DFT results

[PBEsol+D3(BJ)] AgHSe (Aem2): theoretical minimum vertical band gap = 1.110 eV
[GW (G0W0@HSE06)] CdGaAsS (R3m), +1% biaxial strain in the (0001) plane: theoretical minimum vertical band gap = 1.706 eV
[GW (G0W0@r²SCAN)] In2C3N6 (C2/m), on the lattice of Y2C3N6: theoretical minimum vertical band gap = 1.879 eV
[HSE] RbAg2Cl3 (Immm): theoretical minimum vertical band gap = 3.704 eV
[GGA-PBEsol] CsIrSe2 (R3m): theoretical minimum vertical band gap = 1.164 eV
[HSE] wulfenite (PbMoO4) (I41/a): theoretical minimum vertical band gap = 3.886 eV
[GW (G0W0@HSE06)] calcium tellurate (P2/c): theoretical minimum vertical band gap = 5.131 eV
[MS0] CsCd4As3 (P4/mmm): theoretical minimum vertical band gap = 0.436 eV
[HSE] CsPbIrH6 (P3m1), on the lattice of RbPbIrH6: theoretical minimum vertical band gap = 3.295 eV
[mBJ] RbAg2CuS2 (I4/mmm), lattice parameters set to RbNa2CuS2 values: theoretical minimum vertical band gap = 2.004 eV
[r²SCAN0] Cs3RbAu2P2 (Pm), -3% biaxial strain in the (001) plane: theoretical minimum vertical band gap = 2.182 eV
[optB88-vdW] Lu3TaO7 (C222_1), lattice parameters set to La3TaO7 values: theoretical minimum vertical band gap = 3.451 eV
[N12-SX] InAlSe3 (R32): theoretical minimum vertical band gap = 1.204 eV
[r²SCANh+SOC] La2Zr2O5Se2 (I4/mmm), at 6 gigapascals: theoretical minimum vertical band gap = 2.541 eV
[TASK] BeZnSe2 (Pna2_1), at 3 gigapascals: theoretical minimum vertical band gap = 4.218 eV
[DD-r²SCANH] Mg3STe2 (P-3m1): theoretical minimum vertical band gap = 2.589 eV